Crystal; Space group; System; Theory; Result; expt.
Ba2HfZrO6; Fm-3m; -; r2SCAN meta-GGA; "density 7.22 g/cm³; energy above competing phases 0 meV/atom; cohesive energy 6.94 eV/atom"; -
Li8Cu3Sb4; P-43m; nonmagnetic calculation; r2SCAN meta-GGA; "density 4.90 g/cm³; cohesive energy 2.79 eV/atom; states at Fermi level 0.16 per eV per atom"; -
PbOsCl6; R-3; -; r2SCAN+rVV10; "density 5.02 g/cm³; energy above competing phases 50 meV/atom; cohesive energy 3.37 eV/atom"; -
1T-palladium diselenide; -; -; rev-vdW-DF2; "density 7.35 g/cm³; states at Fermi level 0.453 per eV per atom"; PdSe2 (distorted pyrite-type orthorhombic, Pbca): density 6.77 g/cm³
CdZrF6; R-3; -; r2SCAN+U; "density 3.80 g/cm³; energy above competing phases 28 meV/atom"; -
ThUO2N2; R-3m; -; r2SCAN meta-GGA; "density 10.93 g/cm³; cohesive energy 7.20 eV/atom"; -
CsMn2Cl6; P2_1/m; -; r2SCAN+rVV10; "density 3.18 g/cm³; energy above competing phases 38 meV/atom; cohesive energy 3.45 eV/atom; states at Fermi level 0.24 per eV per atom"; -
UOF2; Cmcm; -; r2SCAN+rVV10; "density 9.92 g/cm³; cohesive energy 6.55 eV/atom"; -
Ce2Mg2Al6C7; R-3m; -; r2SCAN meta-GGA; "density 4.43 g/cm³; energy above competing phases 39 meV/atom; cohesive energy 5.32 eV/atom; states at Fermi level 0.15 per eV per atom"; -
HfIr2Sn2Sb; R3m; -; r2SCAN meta-GGA; "density 11.98 g/cm³; energy above competing phases -33 meV/atom; cohesive energy 5.55 eV/atom; states at Fermi level 0.28 per eV per atom"; -
Cs3LuCl6; P2_1/c; -; DFT (PBE); "density 3.33 g/cm³; energy above competing phases 9 meV/atom; cohesive energy 3.68 eV/atom"; -
RbNb3O4F2; C2; -; r2SCAN meta-GGA; "density 4.81 g/cm³; energy above competing phases 99 meV/atom; cohesive energy 5.98 eV/atom"; -
V2WRu; Fm-3m; -; r2SCAN meta-GGA; "density 11.60 g/cm³; cohesive energy 6.14 eV/atom; states at Fermi level 0.34 per eV per atom"; -
NdIrGe; Pnma; -; DFT (PBE); "density 11.18 g/cm³; energy above competing phases -8 meV/atom; states at Fermi level 0.50 per eV per atom"; -
Tl2ThF6; P-62m; -; optB86b-vdW; "density 7.96 g/cm³; energy above competing phases -2 meV/atom"; -
ThVO4; I4_1/amd; -; r2SCAN meta-GGA; "density 6.57 g/cm³; energy above competing phases 48 meV/atom; cohesive energy 7.03 eV/atom"; -